According to r2SCAN on HSE06 geometries, the Pd_Al defect in aluminum nitride (charge -1, spin 1, about Cs symmetry, nucleus: Al with 4 N at 1.81 to 1.90 Å, 3.16 Å from the atom with the most spin, mean of 2 alike) has a ²⁷Al C_Q of -5.75 MHz and an atomic spin population (Voronoi partitioning) of -0.001 electrons. According to HSE06, N on O's site next to Zr on Al's site in α-Al2O3 (R-3c) (charge -1, spin 1/2, about C1 symmetry, nucleus: Al with 6 O at 1.81 to 1.99 Å, 3.58 Å from the atom with the most spin) has a ²⁷Al C_Q of -4.45 MHz, a η_EFG of 0.54, an atomic spin population (Voronoi partitioning) of 0.003 electrons, a s-orbital spin population in the atom's PAW sphere of 0.002 electrons, a p contribution to the site's PAW-sphere spin magnetisation of 0.001 electrons and a N_d↑ − N_d↓ in the atom's PAW sphere of 0.001 electrons.